{"compound": "ordered Zr₀.₅Hf₀.₅S₁.₇₅Se₀.₂₅", "space_group": "Cm, monoclinic", "system": "external pressure of 4 GPa", "method": "CAM-B3LYP", "calculated minimum direct band gap [eV]": 3.456}
{"compound": "ordered In₀.₅Ga₀.₅S₀.₂₅Se₀.₇₅", "space_group": "Pm, monoclinic", "system": "(001) biaxial strain, ε = -3.6%", "method": "r2SCAN+D3(BJ)", "reciprocal of the direction-averaged inverse hole effective mass [mₑ]": 0.385, "E(ε) − E(0) [meV per atom]": 24.04, "mean in-plane normal stress in the tension-positive convention [GPa]": -4.270}
{"compound": "PtAgCu₂", "space_group": "P2/m, monoclinic", "method": "DFT-PBEsol", "formation energy [eV/atom]": 0.0}
{"compound": "Y₂ZrC₃", "space_group": "P-3m1, trigonal", "system": "in the unit cell of Y₂ZrN₃", "method": "optB86b-vdW", "DOS within ~0.2 eV of E_F [states/eV per atom]": 0.573}